Formula & Symmetry & Case & Theory & Remark & Result & observed \\
\hline
Hf2FeAl & P4/mmm & - & DFT (LDA) & - & near-Fermi-level density of states (DOS, window half-width ≈ 0.2 eV) 0.678 states/eV per atom; spin polarisation near the Fermi level 46.51 %; highest spin moment of any atom 0.951 Bohr magnetons; MAE (positive for easy axis) -0.047 meV per atom; MCA energy density (+ easy axis, − easy plane) -0.463 MJ/m³; M$_{orb}$ for the most magnetic atomic species 0.049 Bohr magnetons & - \\
H4PbNCl3 & R3 & - & TASK & - & direction-averaged hole mass m$_h$ (harmonic mean) 0.473 m_e & - \\
Y2InGa2N5 & I4mm & on the lattice of Sc2InGa2N5 & DFT-HSE06 & - & absorption edge at α = 10 μm⁻¹ 3.268 eV; 589 nm reflectivity 23.87 %; index of refraction n for 589 nm light 2.896; k (589 nm) 0.192; index of refraction n for 193 nm light 2.814; k (193 nm) 1.715 & - \\
trigonal Al$_8$N$_3$As$_4$Sb & P3m1, #156 & - & MACE-MPA-0 (machine-learned potential) & doubtful: it relaxed to a cell whose proportions differ from the given one's by over 8% & lowest Γ-point phonon frequency excluding acoustic modes (imaginary reported as negative) 34.56 cm⁻¹ & - \\
CrPt4NiP & P4/mmm & - & PET-OMat-S (machine-learned potential) & - & cell volume per atom 14.6 Å3/atom & - \\
monoclinic ordered AlTa$_{0.5}$Nb$_{0.5}$O$_4$ & Cm, #8 & - & DFT-PBEsol & - & cell volume per atom 11.8 Å3/atom & - \\
orthorhombic V$_2$TiWS$_8$ & Pmm2, #25 & - & HISS & - & net magnetization 0.17 Bohr magnetons per atom & - \\
trigonal VMo$_2$Se$_2$Te$_4$ & P3m1, #156 & keeping the HfMo$_2$Se$_2$Te$_4$ lattice & DFT-PBEsol & - & net magnetization 0.12 Bohr magnetons per atom & - \\
orthorhombic SrMnIrAs$_2$ & F222, #22 & uniaxial strain ∥ [001]: +0.8% & optPBE-vdW & - & near-Fermi-level density of states (DOS, window half-width ≈ 0.4 eV) 0.529 states/eV per atom; highest spin moment of any atom 2.710 Bohr magnetons; energy relative to the unstrained structure 0.103 meV per atom; axial stress under uniaxial loading (tensile positive) 0.340 GPa & - \\
cubic Pb$_3$GeO & Pm$\bar{3}$m, #221 & - & LAK & - & cell volume per atom 26.6 Å3/atom & - \\
PtSe & R-3m & - & rVV10 & - & cell volume per atom 20.8 Å3/atom & - \\
hexagonal Ta$_4$Ti$_3$ & P6/mmm, #191 & - & DFT-HSE06 & doubtful: the cell is unstable against strain in DFT & single-crystal elastic constant C11 251.2 GPa; single-crystal elastic constant C12 109.0 GPa; single-crystal elastic constant C13 117.0 GPa; single-crystal elastic constant C33 334.4 GPa; single-crystal elastic constant C44 -143.7 GPa & - \\
orthorhombic C$_2$N$_2$Se$_3$ & Pnma, #62 & - & DFT (LDA) & - & direction-averaged hole mass m$_h$ (harmonic mean) 0.879 m_e & - \\
tetragonal ZnY$_2$GeN$_4$ & I$\bar{4}$2m, #121 & - & DFT-PBEsol & - & B$_0$ 127 GPa & - \\
trigonal TiHf$_2$S$_2$Se$_4$ & P3m1, #156 & at 0.5 GPa & DFT (LDA) & - & cell volume per atom 20.9 Å3/atom & - \\
orthorhombic KAgO$_2$ & Pmmm, #47 & (001) plane strained biaxially by -3%, remaining dimensions unchanged & DFT-r2SCAN & doubtful & direction-averaged hole mass m$_h$ (harmonic mean) 1.647 m_e & - \\
Hf4MoGe3 & I4/mcm & - & DFT-HSE06 & - & E$_f$ -0.66 eV per atom & - \\
monoclinic ordered In$_{0.1}$Ga$_{0.1}$Al$_{0.8}$As$_{0.4}$P$_{0.6}$ & Pm, #6 & - & DFT-PBEsol & - & cell volume per atom 21.8 Å3/atom & - \\
La2Au4Zn2AlGa & C222 & +1.8% shear strain between [100] and [010] & DFT-HSE06 & doubtful: the k-mesh, or the interpolation on it, may be too coarse & near-Fermi-level density of states (DOS, window half-width ≈ 0.2 eV) 0.541 states/eV per atom & - \\
8H-silicon carbide & P6$_3$mc, #186 & [11$\bar{2}$0]–[1$\bar{1}$00] shear strain: +1.8% & GW (G₀W₀@HSE06) & - & theoretical band gap 2.64 eV & unstrained SiC (8H, P63mc): band gap = 2.86 eV (indirect, exciton gap) \\
orthorhombic YTiNO$_2$ & I2$_1$2$_1$2$_1$, #24 & - & MS2 & doubtful: it includes the strain energy of another functional's geometry & E$_f$ -2.79 eV per atom & - \\
tetragonal ordered Hf$_{0.2}$Zr$_{0.8}$N & I4/mmm, #139 & under biaxial strain of +2.25% in the (110) plane & DFT-r2SCAN & - & near-Fermi-level density of states (DOS, window half-width ≈ 0.2 eV) 0.325 states/eV per atom; energy relative to the unstrained structure 21.41 meV per atom; average in-plane normal stress (+ tensile, − compressive) 12.36 GPa & - \\
tetragonal Ca$_2$MgNi$_4$Al$_3$ & P$\bar{4}$m2, #115 & - & DFT-PBEsol & - & E$_f$ -0.32 eV per atom & - \\
triclinic CrPtF$_6$ & P$\bar{1}$, #2 & - & DFT-r2SCAN & - & net magnetization 0.25 Bohr magnetons per atom & - \\
orthorhombic ScPtAu$_7$ & Imm2, #44 & - & SevenNet-0 (machine-learned potential) & - & E$_f$ -0.33 eV per atom & - \\
B2 cobalt monosilicide & - & (001) plane strained biaxially by -4.5%, remaining dimensions unchanged & r2SCAN+rVV10 & - & near-Fermi-level density of states (DOS, window half-width ≈ 0.2 eV) 0.425 states/eV per atom; average electron speed at the Fermi level 3.534 10⁵ m/s; spin polarisation near the Fermi level -48.49 %; highest spin moment of any atom 0.675 Bohr magnetons; energy relative to the unstrained structure 67.62 meV per atom; average in-plane normal stress (+ tensile, − compressive) -23.77 GPa & - \\
orthorhombic Ta$_2$Nb$_3$Hg & Cmmm, #65 & - & DFT-HSE06 & - & cell volume per atom 18.1 Å3/atom & - \\
trigonal Na$_2$PtC$_6$N$_6$ & P$\bar{3}$1m, #162 & under biaxial strain of +0.5% in the (0001) plane & DFT-HSE06 & - & unit-cell parameter a 6.725 angstrom; c 6.695 angstrom; D$_{calc}$ 2.515 g/cc; ⟨d$_{NN}$⟩ 1.399 angstrom; shortest center-to-vertex distance in the C coordination polyhedron 1.155 angstrom; maximum first-shell C–neighbour separation r$_{max}$ 1.155 angstrom & - \\
rhombohedral Sr$_2$TeI$_2$ & R$\bar{3}$m, #166 & - & r2SCAN+rVV10 & - & theoretical band gap 3.13 eV & - \\
tetragonal IrPt$_4$Ni$_3$ & I4/mmm, #139 & - & r2SCAN+SOC & - & near-Fermi-level density of states (DOS, window half-width ≈ 0.2 eV) 1.144 states/eV per atom; highest spin moment of any atom 0.869 Bohr magnetons; max. abs. orbital moment on a single atom 0.054 Bohr magnetons & - \\
monoclinic gallium niobate & C2/m, #12 & uniaxial [100] strain of +1.5%, laterally clamped & DFT (LDA) & - & theoretical lowest direct bandgap 3.809 eV & - \\
tetragonal Sr$_4$GeS$_5$ & I4/m, #87 & - & PET-MAD-S 1.6 (machine-learned potential) & - & isotropic shear modulus μ (Hill approximation) 35.05 GPa; VRH Young's modulus 86.13 GPa; single-crystal elastic constant C11 113.7 GPa; single-crystal elastic constant C12 27.13 GPa; single-crystal elastic constant C13 17.26 GPa; single-crystal elastic constant C33 125.6 GPa & - \\